crystal; space group; method; mean distance from Sr to its 20 nearest neighbours [Å]
BaSrRh4Ge2As2; Amm2; DFT (r2SCAN); 3.660